compound  space group  case  functional  remark  result
AlH3(N(CH3)3) adsorbed on Al-terminated RuAl(100) precovered with 2.5 Me-amd per nm²  -  1.61 nm² cell, Me-amd: N,N'-dimethylacetamidinate  r2SCAN+rVV10//rev-vdW-DF2  the same calculation in rev-vdW-DF2 missed its lab check on clean surfaces  chemisorption or physisorption energy (negative if bound) -1.78 eV
amorphous In2O3 (a-In2O3)  -  O atom (bonded to 3 In at 2.00 to 2.22 Å), melt-quench model no. 7, without defects  r2SCAN with semicore states  such values missed their lab check; a learned potential made the glass; the sign means little, as η is near 1  ¹⁷O C_Q 5.05 MHz
niobium  Im-3m, no. 229  H-O pair (interstitial H and interstitial O), separated by 3.27 Å, 1 host atom adjacent to both, 4 Nb around H, 6 Nb around O, 108-site supercell  PBEsol on rescaled r2SCAN geometries  not checked against measurements  binding energy (positive for attraction) -0.148 eV
palladium silicide  P-62m, no. 189  silver diffusion by exchange with a vacancy, Pd sublattice, paired with V_Pd, rich limits at the elemental references or the onset of spontaneous vacancy formation, other compounds not considered  DFT-r2SCAN  this method missed its lab check; diffusion in real samples may be far faster  diffusion activation energy at the equilibrium vacancy concentration under Pd-rich conditions 2.78 eV; diffusion activation energy at the equilibrium vacancy concentration under Si-rich conditions 1.74 eV
amorphous mixed oxide of indium, gallium and zinc in the atomic proportions 1:4:1  -  O atom (bonded to 3 Ga; 3.68 Å from the defect) at an O vacancy (charge +2; the missing O was bonded to 3 Ga; nearest metals Ga at 1.7 Å, Ga at 2.3 Å, Ga at 2.3 Å, Ga at 3.4 Å and Ga at 3.6 Å)  DFT-r2SCAN  such values missed their lab check; a learned potential made the glass  ¹⁷O C_Q 3.68 MHz; electric-field-gradient (EFG) asymmetry η 0.14
reaction Ti(C6H6)2(g) + 3 AlH3(N(CH3)3)(g) → Al3Ti(s) + C6H6(g) + 3 N(CH3)3(g) + CH3CH2CH3(g) + 5/4 C2H4(g) + 1/2 CH4(g)  -  -  r2SCAN+rVV10//rev-vdW-DF2  this method missed its lab check, putting depositions too far uphill  electronic contribution to the reaction energy -3.93 eV; Gibbs reaction energy at 200 °C, all gases at 1 bar each -5.18 eV; Gibbs reaction energy at 300 °C, all gases at 1 bar each -5.56 eV; Gibbs reaction energy at 400 °C, all gases at 1 bar each -5.93 eV
Ga3AlP4  P-43m  Ta on Ga's site, an ordered alloy  DFT-HSE06  -  full width at half maximum of the emission band at 300 K for electron capture at charge +1 0.21 eV
diamond-cubic germanium  -  S_Ge–Bi_Ge pair, at the measured lattice, charge +1, atom: Ge with 1 S at 2.40 Å and 3 Ge at 2.44 to 2.47 Å, 2.4 Å from the defect  HSE06 ΔSCF on r2SCAN geometries  such values missed their lab check; one k-point can split like atoms by about 0.3 eV  Ge 2p BE shift vs. pristine crystal 0.80 eV
amorphous mixed oxide of indium, gallium and zinc in the atomic proportions 1:3:2  -  Ga atom (bonded to 4 O; 3.12 Å from the defect) at interstitial H (charge -1; as H on metal; nearest metals In at 1.9 Å, Ga at 1.9 Å, Zn at 2.0 Å, Ga at 3.1 Å and Ga at 3.3 Å)  HSE06 on r2SCAN geometries  such values missed their lab check; a learned potential made the glass; usually not the lowest form at this charge  gallium-71 quadrupolar coupling C_Q 15.6 MHz
nickel disilicide  Fm-3m, no. 225  dissolved Bi, rich limits from the elemental reference phases or the onset of spontaneous vacancy formation, neglecting secondary compound phases  PBEsol on r2SCAN geometries  the same calculation in r2SCAN missed its lab check; this route is in doubt  equilibrium activation energy for diffusion by the Si vacancy mechanism, relative to its most stable site (Ni-rich limit) 0.62 eV; Q (V_Si mechanism, equilibrium, Si-rich, from the most stable site) 1.30 eV
perovskite BaTiO3 with 1 In substituting for Ti and 1 H interstitial per 8 formula units  -  most stable configuration found, fully relaxed, P1 symmetry, pseudocubic a ≤ b ≤ c, clamped single-domain values at 0 K  DFT (LDA)  the same calculation in r2SCAN+rVV10 missed its lab check; functionals disagree over twofold along one direction; the cell is polar, so this may be a frozen ferroelectric's response  directionally averaged static relative permittivity ε_r 65.0; static dielectric constant along a 113; static relative permittivity along the b axis 52.0; static permittivity parallel to the c axis 30.5
alpha-quartz silica  -  point defect Ag_Si, spin magnetic moments of 1 and 0 μB in charge states -2 and -3, respectively, metastable in charge state -3  DFT-r2SCAN  an unsure charge correction; such energies were too low in their lab check  Franck-Condon photoionization energy for electron release from charge -3 2.75 eV; E_em^vert (h⁺ capture, initial q = -3) 3.86 eV
InP  F-43m  ordered alloy with Si on 1 of 8 P sites, neutral In8P7Si cell of symmetry F-43m, in tension along [111], other stresses relaxed  HSE06 on r2SCAN geometries  on a coarse k-mesh that may miss the band edges  E_g at the highest stress reached in r2SCAN (highest filled to lowest empty state, 0 if the impurity supplies carriers) 0.00 eV
reaction MoCp2Cl2* → MoCp2Cl* + Cl* on Mo(110) precovered with 11.4 H per nm²  -  1.75 nm² surface supercell  harmonic transition-state theory on RPBE//rev-vdW-DF2  any barrier to entering the layer is left out; may be too fast, as any rise to the separated fragments isn't counted  base-10 logarithm of the reaction probability per incident gas molecule at 300 °C, if not blocked by the layer -0.1
divanadium nitride  P-31m, no. 162  indium diffusion by exchange with a vacancy, on the V sublattice, in a pair with one V vacancy  RPBE on r2SCAN geometries  the same calculation in r2SCAN missed its lab check  diffusion activation energy at constant vacancy concentration 2.16 eV
isolated Au(ads) at step B (triangular microfacet) of Ru(0001)  -  -  transition-state theory on r2SCAN+rVV10 with PBEsol's prefactor  this method missed its lab check on barriers; the slab's magnetism may be an artefact  ledge-diffusion hop rate per path along the step bottom at 25 °C 7200 s⁻¹; ledge-diffusion hop rate per path along the step bottom at 100 °C 330000 s⁻¹; ledge-diffusion hop rate per path along the step bottom at 250 °C 2.6e+07 s⁻¹; ledge-diffusion hop rate per path along the step bottom at 400 °C 2.9e+08 s⁻¹
amorphous As2Se3  -  reaction As-Se + H2 → As-H + H-Se of one molecule with one As-Se bond, at one 2.46 Å bond picked as typical, with the attacked As bonded to 3 Se, and the leaving Se to 1 Se and 1 As at an angle of 108° to the bond  PBE0-D3(BJ) on r2SCAN+rVV10 geometries  a learned potential made the glass  calculated supercell bandgap at the Γ point prior to insertion of the molecule 2.72 eV; calculated Γ–Γ gap of the periodic cell at the reactant-complex geometry 2.70 eV; calculated supercell bandgap at the Γ point in the transition state 2.36 eV; calculated E_g(Γ) of the product cell 2.69 eV
monoclinic hafnium oxide  P21/c, no. 14  Sc_Hf–Lu_Hf pair, charge -1, spin 1/2, about C1 symmetry, nucleus: Sc with 7 O at 2.06 to 2.25 Å, part of the defect, 2.1 Å from the atom with the most spin  r2SCAN on HSE06 geometries  this charge is never the stable one  spin-up minus spin-down electron count in the atom's Voronoi cell -0.015 electrons
zirconium disilicide  Cmcm, no. 63  dissolved Ni, rich limits from the elemental reference phases or the onset of spontaneous vacancy formation, neglecting secondary compound phases  PBEsol on r2SCAN geometries  the same calculation in r2SCAN missed its lab check  Q (V_Zr mechanism, equilibrium, Zr-rich, from the most stable site) 10.92 eV; equilibrium activation energy for diffusion by the Si vacancy mechanism, relative to its most stable site (Zr-rich limit) 1.36 eV; equilibrium activation energy for diffusion by the Zr vacancy mechanism, relative to its most stable site (Si-rich limit) 6.36 eV; Q (V_Si mechanism, equilibrium, Si-rich, from the most stable site) 3.64 eV
titanium disilicide  Fddd, no. 70  randomly placed Ar atoms on Si sites, mean over directions with stationary atoms, defect-to-lattice-site ratio 2.9:100, or 4% of the silicon positions  PBEsol + Kubo-Greenwood  -  ρ_0 79.3 μΩ-cm; ρ_res/c (c = defect concentration) 28 μΩ cm per % of sites
diamond (carbon)  -  V_C–Sn_C pair, minimum-energy configuration at every charge state  DD-r2SCAN  -  ε(−/2−) − E_v 3.23 eV; ∂(ε(-1/-2) − E_VBM)/∂P 4 meV/GPa; pressure coefficient of the energy separation from the (-1/-2) level up to the CBM 2 meV/GPa
clean Ta(110)  -  ordered monolayer of the alkyne C8H6 (R-C≡CH → RCC* + ½ H2, R = phenyl), 3.72 molecules/nm², 2 per cell  rev-vdW-DF2  -  average number of bonds formed with the substrate 6.5 per molecule; average C(molecule)–Ta(surface) bond distance 2.28 Å
In-Zn-O in the amorphous phase (In:Zn at. ratio 1:5)  -  Zn atom (with a share of the trapped electrons; neighbours O at 1.91 and 2.03 Å; nearest metal Zn at 2.34 Å; 2.6 Å from the defect) at interstitial H (charge -1; as a hydroxyl; nearest metals Zn at 2.3 Å, Zn at 2.3 Å, Zn at 2.6 Å, In at 2.6 Å and In at 2.6 Å)  LAK ΔSCF on r2SCAN geometries  not checked against measurements; a learned potential made the glass; metals trap two of the electrons, and in HSE06 such forms are almost never as stable as charge +1; without the cell's charged background, about 0.2 eV higher per unit of positive charge  ΔE_B(Zn 2p) with respect to the pristine-film Zn average 0.63 eV
the reaction Ir(EtCp)(cod)* + O* → Ir(cyclo[CH2CH2CHCHCH2CHCHCH])(EtCp)* + OH* on Ir(100)  -  cod: 1,5-cyclooctadiene  rev-vdW-DF2  this method puts whole depositions too far uphill; an adsorbate's ring lies on the surface, and has nearly left its metal  ΔE_rxn (species adsorbed separately) -3.16 eV